Calculated properties

Calculations on ZnAs2 (P21/c) with r2SCAN meta-GGA yield a ΔH$_{f}$ of -0.22 eV atom⁻¹. When it is measured, the formation enthalpy is -7.6 kcal/mol (298 K).
With r2SCAN meta-GGA, we obtain for Mn$_{2}$SnS$_{4}$ (No. 65) a computed minimum direct energy gap of 1.05 eV and a computed energy gap including spin-orbit interaction of 0.62 eV.
With r2SCAN+rVV10 with HSE06 band edges, we obtain for a selenium vacancy in Ba$_{3}$InSe$_{4}$Br (No. 140) a zero-phonon line energy E$_{ZPL}$ for capture of an electron by the defect with charge +2 of 1.83 eV and a reorganisation energy λ for electron capture by a centre of charge +2 of 1.51 eV.
Calculations on GePS (No. 52) with HSE06 hybrid DFT yield a computed energy band gap of an isolated layer of 2.97 eV.